Relaxed structures from a DFT study of interstitial B at the Si core of the Frank partial of vacancy type in SiC (P63mc)

They can include metastable forms and reference structures, such as a clean host or a free molecule. Learned potentials proposed many of the starting structures, and made any amorphous part.

The defect in the dipole's cell (BC360Si360, charge -3), relaxed in r2SCAN:
721
Lattice="15.9459 -19.0004 0.0069 16.0182 19.0004 0.1043 0 0 12.3107" pbc="T T T"
C 21.253 -8.993 0.05
C 14.191 -6.489 0.041
Si 24.796 -8.027 0.071
C 19.477 -6.551 0.056
C 24.793 -6.151 0.076
Si 15.976 -5.933 0.053
C 16.02 -4.063 0.078
C 10.707 -3.71 0.055
Si 17.781 -3.443 0.074
Si 12.543 -3.337 0.083
C 17.849 -1.573 0.089
Si 16.116 -0.935 0.114
C 16.103 0.929 0.141
Si 24.42 1.271 0.106
Si 19.493 1.539 0.079
C 8.988 2.865 0.113
C 14.29 3.411 0.138
C 19.485 3.413 0.101
Si 10.728 3.745 0.14
Si 21.254 3.967 0.089
Si 16.032 4.054 0.122
C 10.688 5.607 0.107
Si 7.114 5.744 0.064
C 21.281 5.834 0.094
C 16.012 5.928 0.105
Si 12.456 6.377 0.106
Si 17.778 6.563 0.099
C 7.127 7.657 0.064
C 12.467 8.257 0.091
C 17.771 8.456 0.086
Si 10.658 8.689 0.084
Si 15.995 9.077 0.086
C 10.66 10.573 0.071
C 12.688 -1.512 0.155
Si 10.977 -0.87 0.21
Si 14.375 1.55 0.172
C 11.037 0.919 0.269
Si 9.214 1.019 0.381
Si 6.337 0.235 1.221
C 7.999 -3.325 1.404
Si 4.454 -2.303 1.432
C 4.493 -0.361 1.368
Si 22.167 1.464 1.4
C 16.792 -16.753 1.493
C 18.623 -14.198 1.529
C 13.242 -14.033 1.523
Si 15.037 -13.489 1.528
C 15.045 -11.566 1.549
C 9.733 -11.103 1.531
Si 13.288 -10.824 1.544
C 7.946 -8.396 1.509
Si 11.513 -8.15 1.542
C 6.165 -5.683 1.483
Si 7.968 -5.228 1.465
C 2.631 -2.906 1.459
Si 0.79 0.326 1.456
C 6.353 2.289 1.483
Si 2.664 2.876 1.483
Si 20.404 -13.519 1.552
C 20.402 -11.584 1.576
Si 18.607 -10.999 1.564
C 18.597 -9.095 1.577
C 13.267 -8.929 1.556
C 23.924 -8.74 1.605
Si 16.827 -8.46 1.572
Si 22.117 -8.3 1.594
C 16.837 -6.571 1.59
C 22.114 -6.43 1.602
C 11.518 -6.267 1.553
Si 18.601 -5.945 1.595
Si 13.335 -5.833 1.581
Si 23.856 -5.684 1.614
C 18.628 -4.078 1.61
C 13.393 -3.984 1.618
C 23.82 -3.852 1.626
Si 15.175 -3.419 1.622
Si 20.375 -3.434 1.588
Si 9.813 -3.013 1.597
Si 25.49 -2.953 1.611
C 29.111 -2.931 1.604
C 20.448 -1.595 1.565
Si 24.246 -1.065 1.577
Si 18.705 -0.941 1.619
C 30.904 -0.306 1.589
C 25.319 0.46 1.598
Si 27.215 0.535 1.602
C 27.384 2.526 1.615
Si 29.198 3.029 1.612
Si 8.031 3.306 1.628
C 22.111 3.315 1.616
Si 23.897 3.773 1.618
Si 18.656 4.038 1.649
C 8.03 5.221 1.614
C 23.94 5.63 1.628
C 13.371 5.843 1.648
C 18.648 5.917 1.64
Si 25.761 5.994 1.626
Si 9.773 6.099 1.638
Si 15.127 6.536 1.641
Si 20.432 6.474 1.64
C 9.796 7.986 1.625
Si 7.98 8.378 1.605
C 15.123 8.422 1.627
C 20.424 8.367 1.626
Si 23.996 8.711 1.623
Si 13.329 8.946 1.627
Si 18.663 9.066 1.623
C 13.319 10.846 1.613
C 18.645 10.966 1.61
Si 11.511 11.311 1.609
Si 22.203 11.407 1.608
Si 16.862 11.633 1.61
C 11.495 13.226 1.603
C 16.844 13.552 1.598
Si 13.221 14.1 1.602
Si 18.641 14.175 1.587
Si 14.976 16.762 1.587
C 15.268 -1.555 1.657
Si 13.543 -0.916 1.692
C 13.558 0.926 1.723
C 18.686 0.92 1.651
Si 16.955 1.556 1.671
C 11.677 3.323 1.689
C 16.899 3.434 1.661
Si 13.407 3.991 1.674
C 9.952 -1.182 1.777
Si 11.819 1.507 1.783
C 8.764 -0.074 2.026
C 7.289 -0.567 2.589
Si 7.18 -2.512 2.897
Si 3.574 0.298 2.937
C 21.276 0.837 2.909
C 14.056 -16.687 3.042
Si 15.888 -16.104 3.038
Si 8.847 -7.855 3.047
C 8.832 -5.956 3.022
Si 5.315 -4.948 3.015
C 5.349 -3.008 2.978
C 1.724 -0.325 2.982
C 3.591 2.235 3.013
Si 5.407 2.899 3.031
C 15.921 -14.17 3.062
Si 17.719 -13.562 3.071
Si 12.395 -13.299 3.065
C 17.718 -11.635 3.097
C 12.388 -11.38 3.081
Si 15.945 -10.97 3.092
Si 21.262 -10.883 3.122
Si 10.64 -10.573 3.071
C 15.936 -9.071 3.106
C 21.252 -8.991 3.127
C 10.602 -8.679 3.075
Si 14.178 -8.366 3.099
Si 19.472 -8.434 3.121
Si 24.796 -8.027 3.145
C 14.193 -6.487 3.118
C 19.478 -6.542 3.134
C 24.796 -6.152 3.146
Si 15.978 -5.931 3.131
Si 21.233 -5.857 3.14
Si 10.658 -5.574 3.091
Si 26.523 -5.247 3.148
C 21.239 -3.981 3.147
C 10.707 -3.711 3.132
C 26.488 -3.318 3.148
Si 28.171 -2.313 3.145
Si 21.238 -0.967 3.093
C 28.091 -0.262 3.144
Si 29.982 0.356 3.134
Si 24.588 1.243 3.141
C 5.384 4.874 3.083
Si 7.114 5.745 3.141
C 7.126 7.658 3.141
C 10.661 10.573 3.148
C 21.306 10.834 3.148
Si 19.542 11.582 3.145
C 14.15 13.497 3.141
C 19.532 13.5 3.128
Si 15.935 14.194 3.136
C 15.908 16.117 3.124
Si 17.736 16.753 3.104
C 16.024 -4.061 3.156
Si 17.787 -3.44 3.154
Si 12.543 -3.338 3.16
Si 22.966 -3.274 3.163
C 17.865 -1.569 3.171
C 12.687 -1.512 3.233
C 23.152 -1.276 3.153
Si 16.126 -0.937 3.193
C 16.119 0.927 3.214
Si 14.385 1.549 3.247
Si 19.597 1.53 3.173
C 8.987 2.865 3.191
C 24.722 3.079 3.163
Si 26.57 3.327 3.159
C 14.294 3.41 3.214
C 19.514 3.397 3.187
Si 10.728 3.745 3.217
Si 21.296 3.895 3.194
Si 16.036 4.053 3.197
C 26.614 5.252 3.165
C 10.688 5.607 3.184
C 21.298 5.79 3.181
C 16.013 5.927 3.181
Si 23.087 6.305 3.166
Si 12.455 6.378 3.183
Si 17.778 6.56 3.174
C 23.079 8.188 3.161
C 12.466 8.258 3.168
C 17.77 8.454 3.162
Si 10.658 8.689 3.162
Si 21.327 8.941 3.159
Si 15.995 9.077 3.163
C 15.976 10.979 3.151
Si 14.177 11.559 3.15
Si 10.977 -0.87 3.287
C 11.036 0.918 3.346
B 22.747 0.555 3.479
Si 9.213 1.019 3.458
Si 6.337 0.235 4.298
C 4.492 -0.361 4.446
Si 7.968 -5.227 4.542
C 7.999 -3.325 4.481
C 2.631 -2.906 4.537
Si 4.453 -2.303 4.51
Si 0.791 0.326 4.536
C 16.792 -16.752 4.571
C 18.623 -14.197 4.607
C 13.248 -14.028 4.601
Si 15.041 -13.486 4.605
Si 20.404 -13.519 4.629
C 15.047 -11.564 4.626
C 9.736 -11.097 4.608
Si 18.607 -10.998 4.641
Si 13.292 -10.82 4.621
C 13.268 -8.926 4.632
C 7.946 -8.395 4.586
Si 11.514 -8.149 4.619
C 11.518 -6.266 4.631
C 6.165 -5.683 4.56
C 6.352 2.289 4.56
Si 2.664 2.877 4.561
C 20.402 -11.584 4.653
C 18.598 -9.094 4.654
C 23.924 -8.739 4.68
Si 16.829 -8.457 4.65
Si 22.117 -8.298 4.67
C 16.841 -6.566 4.668
C 22.115 -6.427 4.676
Si 18.606 -5.936 4.676
Si 13.336 -5.833 4.659
Si 23.86 -5.686 4.679
C 18.638 -4.064 4.692
C 13.394 -3.983 4.695
C 23.828 -3.857 4.683
Si 15.176 -3.419 4.699
Si 20.384 -3.4 4.695
Si 9.813 -3.013 4.674
Si 25.492 -2.951 4.687
C 29.112 -2.93 4.683
C 15.27 -1.555 4.732
C 20.482 -1.534 4.695
Si 24.252 -1.052 4.736
Si 18.718 -0.933 4.714
C 30.906 -0.305 4.669
C 25.341 0.472 4.707
Si 27.232 0.54 4.694
C 18.715 0.925 4.719
Si 16.969 1.558 4.738
C 27.395 2.535 4.696
Si 29.206 3.034 4.691
Si 8.03 3.306 4.705
C 16.902 3.435 4.733
Si 23.925 3.784 4.718
Si 13.407 3.991 4.749
Si 18.657 4.038 4.722
C 8.03 5.221 4.691
C 23.948 5.636 4.703
C 13.371 5.843 4.724
C 18.649 5.917 4.711
Si 25.771 6.002 4.708
Si 9.773 6.099 4.715
Si 15.127 6.536 4.717
Si 20.432 6.477 4.706
C 9.796 7.986 4.702
Si 7.98 8.379 4.682
C 15.123 8.422 4.704
C 20.423 8.369 4.697
Si 23.997 8.713 4.699
Si 13.329 8.946 4.704
Si 18.662 9.066 4.697
C 13.319 10.846 4.691
C 18.645 10.967 4.686
Si 11.511 11.311 4.686
Si 22.203 11.408 4.684
Si 16.862 11.633 4.687
C 11.495 13.226 4.681
C 16.844 13.552 4.676
Si 13.222 14.101 4.68
Si 18.641 14.175 4.664
Si 14.977 16.763 4.666
Si 13.543 -0.916 4.767
C 13.558 0.926 4.794
C 11.677 3.323 4.765
C 22.149 3.268 4.763
C 9.952 -1.182 4.854
Si 11.82 1.507 4.857
C 8.764 -0.075 5.103
Si 22.447 1.456 5.202
C 7.289 -0.567 5.666
Si 7.18 -2.512 5.974
Si 3.574 0.298 6.015
C 14.056 -16.687 6.123
Si 15.888 -16.104 6.117
C 15.921 -14.169 6.141
Si 17.719 -13.562 6.149
Si 12.405 -13.287 6.144
Si 10.643 -10.571 6.15
Si 8.847 -7.855 6.124
C 8.832 -5.955 6.099
Si 5.315 -4.948 6.093
C 5.349 -3.008 6.056
C 1.724 -0.325 6.061
C 3.591 2.235 6.091
Si 5.407 2.899 6.109
C 17.718 -11.635 6.175
C 12.395 -11.371 6.158
Si 15.945 -10.97 6.17
Si 21.262 -10.883 6.199
C 15.936 -9.07 6.184
C 21.253 -8.992 6.203
C 10.602 -8.677 6.153
Si 14.178 -8.366 6.178
Si 19.472 -8.434 6.198
Si 24.796 -8.027 6.22
C 14.193 -6.487 6.196
C 19.478 -6.545 6.212
C 24.795 -6.152 6.217
Si 15.978 -5.93 6.209
Si 21.233 -5.859 6.218
Si 10.658 -5.574 6.169
Si 26.521 -5.246 6.226
C 16.024 -4.06 6.234
C 21.246 -3.993 6.227
C 10.707 -3.71 6.21
Si 17.786 -3.438 6.234
Si 12.544 -3.337 6.238
Si 22.986 -3.298 6.238
C 26.485 -3.319 6.227
Si 28.167 -2.315 6.223
C 17.862 -1.568 6.249
C 23.149 -1.41 6.241
C 28.089 -0.263 6.227
Si 29.98 0.357 6.215
Si 24.556 1.31 6.243
Si 26.594 3.351 6.246
C 5.384 4.874 6.161
C 26.632 5.274 6.243
Si 7.114 5.744 6.219
C 21.288 5.827 6.248
Si 23.087 6.313 6.243
Si 17.777 6.562 6.248
C 7.127 7.658 6.219
C 23.081 8.193 6.238
C 12.467 8.257 6.246
C 17.77 8.456 6.237
Si 10.658 8.689 6.239
Si 21.326 8.942 6.234
Si 15.995 9.077 6.24
C 10.661 10.572 6.225
C 21.305 10.835 6.224
C 15.976 10.979 6.228
Si 14.177 11.559 6.228
Si 19.542 11.583 6.222
C 14.15 13.497 6.219
C 19.531 13.501 6.206
Si 15.934 14.194 6.214
C 15.908 16.118 6.203
Si 17.736 16.754 6.182
C 12.687 -1.512 6.308
Si 16.124 -0.935 6.269
Si 21.343 -0.913 6.26
C 16.115 0.929 6.278
Si 19.524 1.544 6.284
Si 14.382 1.55 6.316
C 8.987 2.865 6.268
C 24.774 3.14 6.261
C 14.292 3.411 6.289
C 19.498 3.414 6.265
Si 10.728 3.745 6.293
Si 21.271 3.957 6.271
Si 16.033 4.054 6.271
C 10.688 5.607 6.26
C 16.012 5.928 6.256
Si 12.456 6.377 6.26
Si 10.977 -0.87 6.363
C 11.036 0.918 6.421
C 21.214 0.889 6.394
Si 9.213 1.019 6.534
Si 6.337 0.235 7.376
C 4.493 -0.361 7.524
C 16.791 -16.752 7.65
C 6.165 -5.682 7.638
Si 7.968 -5.227 7.62
C 7.999 -3.324 7.559
C 2.631 -2.906 7.615
Si 4.453 -2.303 7.588
Si 0.789 0.326 7.614
C 6.353 2.289 7.638
Si 2.663 2.876 7.64
C 18.623 -14.198 7.685
C 13.245 -14.031 7.68
Si 15.038 -13.488 7.685
Si 20.404 -13.519 7.707
C 15.047 -11.565 7.705
C 20.402 -11.584 7.731
C 9.735 -11.097 7.686
Si 18.607 -10.999 7.719
Si 13.291 -10.821 7.701
C 18.598 -9.095 7.732
C 13.267 -8.926 7.712
Si 16.828 -8.458 7.728
C 7.946 -8.393 7.664
Si 22.118 -8.302 7.747
Si 11.513 -8.148 7.698
C 16.84 -6.568 7.746
C 11.518 -6.266 7.709
Si 13.335 -5.832 7.737
C 30.902 -0.306 7.748
Si 18.641 14.176 7.742
Si 14.974 16.762 7.744
C 23.925 -8.741 7.758
C 22.116 -6.435 7.753
Si 18.605 -5.94 7.753
Si 23.863 -5.7 7.762
C 18.635 -4.07 7.769
C 13.393 -3.983 7.773
C 23.837 -3.884 7.768
Si 15.175 -3.418 7.776
Si 20.385 -3.411 7.773
Si 9.814 -3.013 7.752
Si 25.484 -2.948 7.77
C 29.109 -2.93 7.761
C 15.268 -1.554 7.808
C 20.467 -1.563 7.78
Si 24.211 -1.063 7.782
Si 13.542 -0.915 7.843
Si 18.716 -0.937 7.791
C 25.278 0.474 7.779
Si 27.193 0.537 7.769
C 18.647 0.923 7.804
Si 16.931 1.559 7.82
C 27.387 2.527 7.778
Si 29.199 3.028 7.773
Si 8.031 3.306 7.783
C 11.676 3.323 7.842
C 22.107 3.342 7.81
C 16.889 3.437 7.811
Si 23.901 3.789 7.793
Si 13.406 3.991 7.826
Si 18.642 4.049 7.801
C 8.03 5.221 7.769
C 23.942 5.644 7.782
C 13.371 5.843 7.801
C 18.642 5.926 7.789
Si 25.765 6.001 7.784
Si 9.774 6.098 7.793
Si 15.127 6.536 7.794
Si 20.424 6.493 7.784
C 9.797 7.985 7.78
Si 7.981 8.378 7.76
C 15.123 8.423 7.781
C 20.42 8.379 7.774
Si 23.997 8.714 7.778
Si 13.33 8.946 7.782
Si 18.66 9.071 7.774
C 13.319 10.845 7.768
C 18.643 10.97 7.764
Si 11.51 11.31 7.764
Si 22.203 11.408 7.762
Si 16.861 11.634 7.765
C 11.494 13.225 7.758
C 16.843 13.553 7.753
Si 13.219 14.1 7.758
C 9.953 -1.182 7.931
C 13.556 0.927 7.868
Si 11.818 1.507 7.933
Si 22.164 1.473 7.929
C 8.765 -0.074 8.18
C 7.289 -0.567 8.744
C 5.349 -3.008 9.134
Si 7.181 -2.512 9.052
C 1.724 -0.325 9.138
Si 3.574 0.298 9.093
C 14.052 -16.69 9.201
Si 15.886 -16.106 9.195
C 15.919 -14.172 9.219
Si 17.718 -13.563 9.227
Si 12.39 -13.303 9.221
C 12.387 -11.381 9.235
Si 15.944 -10.971 9.248
Si 10.64 -10.573 9.228
C 10.601 -8.678 9.232
Si 8.847 -7.855 9.203
C 8.832 -5.955 9.177
Si 10.658 -5.574 9.247
Si 5.315 -4.948 9.17
C 3.591 2.234 9.169
Si 5.407 2.898 9.186
C 5.384 4.874 9.238
C 17.718 -11.636 9.253
Si 21.263 -10.885 9.277
C 15.935 -9.072 9.262
C 21.253 -8.995 9.281
Si 14.177 -8.366 9.256
Si 19.472 -8.437 9.276
Si 24.799 -8.033 9.3
C 14.192 -6.487 9.274
C 19.478 -6.549 9.289
C 24.799 -6.164 9.301
Si 15.976 -5.931 9.287
Si 21.234 -5.868 9.294
Si 26.519 -5.247 9.304
C 16.021 -4.061 9.311
C 21.246 -4.009 9.303
C 10.707 -3.71 9.287
Si 17.783 -3.441 9.309
Si 12.543 -3.337 9.315
Si 22.982 -3.305 9.307
C 26.484 -3.324 9.305
Si 28.159 -2.316 9.3
C 17.853 -1.571 9.325
C 23.13 -1.417 9.311
Si 16.118 -0.934 9.347
Si 21.327 -0.908 9.318
C 28.064 -0.267 9.302
Si 29.969 0.355 9.292
Si 24.391 1.272 9.301
Si 19.481 1.544 9.347
C 8.988 2.865 9.346
C 24.711 3.098 9.325
Si 26.548 3.313 9.318
C 19.482 3.419 9.339
Si 21.252 3.976 9.336
C 26.61 5.248 9.32
C 10.689 5.606 9.339
Si 7.114 5.744 9.297
C 21.278 5.843 9.324
C 16.01 5.93 9.335
Si 23.082 6.317 9.321
Si 12.457 6.376 9.338
Si 17.774 6.566 9.328
C 7.128 7.657 9.297
C 23.079 8.197 9.316
C 12.469 8.256 9.324
C 17.77 8.459 9.316
Si 10.66 8.686 9.317
Si 21.325 8.945 9.313
Si 15.994 9.078 9.318
C 10.663 10.568 9.303
C 21.305 10.837 9.303
C 15.975 10.98 9.306
Si 14.176 11.559 9.306
Si 19.541 11.583 9.3
C 14.149 13.497 9.297
C 19.531 13.501 9.284
Si 15.933 14.194 9.291
C 15.907 16.117 9.28
Si 17.736 16.753 9.26
C 12.687 -1.511 9.386
Si 10.977 -0.869 9.441
C 16.092 0.929 9.362
C 21.166 0.905 9.358
Si 14.368 1.551 9.398
C 14.286 3.412 9.368
Si 10.728 3.745 9.372
Si 16.027 4.056 9.351
C 11.038 0.919 9.499
Si 9.214 1.019 9.612
Si 6.337 0.235 10.453
C 7.999 -3.324 10.637
C 4.493 -0.361 10.602
C 16.791 -16.753 10.727
C 7.945 -8.394 10.742
C 6.165 -5.683 10.716
Si 7.968 -5.228 10.698
C 2.631 -2.906 10.692
Si 4.453 -2.303 10.665
Si 0.788 0.326 10.69
C 6.353 2.289 10.716
Si 2.663 2.876 10.717
C 18.623 -14.198 10.762
C 13.239 -14.036 10.756
Si 15.034 -13.491 10.761
Si 20.404 -13.519 10.785
C 15.044 -11.568 10.782
C 20.402 -11.585 10.809
C 9.733 -11.101 10.763
Si 18.607 -11 10.797
Si 13.288 -10.825 10.777
C 18.597 -9.097 10.81
C 13.266 -8.929 10.789
C 23.926 -8.742 10.838
Si 16.828 -8.459 10.805
Si 22.119 -8.306 10.824
Si 11.513 -8.15 10.775
C 16.839 -6.57 10.823
C 22.117 -6.442 10.831
C 11.517 -6.267 10.787
Si 18.604 -5.942 10.829
Si 13.334 -5.833 10.814
Si 23.863 -5.702 10.838
C 18.633 -4.072 10.844
C 23.835 -3.888 10.844
Si 20.383 -3.416 10.838
Si 9.814 -3.013 10.829
Si 25.479 -2.947 10.842
C 29.108 -2.931 10.838
C 20.459 -1.567 10.841
Si 24.2 -1.064 10.843
C 30.9 -0.306 10.823
Si 27.168 0.532 10.844
Si 22.158 1.479 10.813
Si 29.19 3.023 10.846
C 8.03 5.221 10.847
Si 7.982 8.377 10.839
C 13.319 10.845 10.846
C 18.643 10.97 10.842
Si 11.51 11.31 10.842
Si 22.202 11.407 10.841
Si 16.861 11.634 10.843
C 11.493 13.224 10.837
C 16.843 13.553 10.831
Si 13.219 14.1 10.835
Si 18.64 14.176 10.82
Si 14.973 16.762 10.821
C 13.392 -3.983 10.85
Si 15.173 -3.418 10.854
C 15.265 -1.555 10.887
Si 13.54 -0.914 10.923
Si 18.707 -0.939 10.861
C 25.245 0.477 10.853
C 18.624 0.919 10.875
Si 16.918 1.559 10.898
C 27.375 2.518 10.85
Si 8.031 3.305 10.861
C 11.676 3.323 10.922
C 16.884 3.438 10.89
C 22.09 3.352 10.863
Si 23.882 3.779 10.859
Si 13.406 3.991 10.907
Si 18.638 4.05 10.877
C 23.937 5.638 10.859
C 13.372 5.843 10.881
C 18.641 5.927 10.869
Si 25.758 5.994 10.86
Si 9.775 6.098 10.871
Si 15.128 6.536 10.874
Si 20.422 6.495 10.865
C 9.798 7.984 10.858
C 15.124 8.422 10.861
C 20.419 8.381 10.855
Si 23.996 8.713 10.856
Si 13.33 8.946 10.86
Si 18.659 9.071 10.854
C 9.953 -1.181 11.01
C 13.555 0.928 10.953
Si 11.817 1.507 11.015
C 8.765 -0.074 11.258
C 7.289 -0.567 11.822
Si 7.18 -2.512 12.13
Si 5.315 -4.948 12.248
C 5.349 -3.008 12.211
C 1.724 -0.325 12.214
Si 3.574 0.298 12.17
C 3.591 2.235 12.246
C 14.051 -16.69 12.275
Si 15.885 -16.107 12.271
C 15.918 -14.172 12.296
Si 17.717 -13.563 12.304
Si 12.39 -13.303 12.298
C 17.717 -11.636 12.33
C 12.387 -11.382 12.313
Si 15.943 -10.972 12.324
Si 10.639 -10.575 12.304
C 15.935 -9.073 12.339
C 10.601 -8.68 12.309
Si 14.177 -8.368 12.333
Si 8.847 -7.856 12.28
C 8.832 -5.956 12.255
Si 10.658 -5.574 12.325
C 21.181 0.899 12.289
Si 5.407 2.899 12.264
C 5.384 4.873 12.316
Si 17.736 16.753 12.337
Si 21.263 -10.885 12.355
Si 19.472 -8.438 12.353
Si 21.234 -5.872 12.367
Si 26.52 -5.246 12.381
C 21.247 -4.014 12.372
Si 22.978 -3.303 12.375
C 26.482 -3.323 12.381
Si 28.163 -2.316 12.377
C 23.134 -1.418 12.38
Si 21.33 -0.911 12.353
C 28.077 -0.267 12.374
Si 29.973 0.354 12.366
C 24.717 3.099 12.391
Si 26.553 3.316 12.387
C 26.611 5.249 12.398
Si 23.083 6.31 12.398
C 23.079 8.192 12.395
Si 21.325 8.94 12.394
C 21.305 10.834 12.382
C 15.976 10.979 12.384
Si 14.177 11.559 12.383
Si 19.541 11.582 12.379
C 14.149 13.497 12.374
C 19.532 13.501 12.362
Si 15.934 14.194 12.369
C 15.907 16.117 12.357
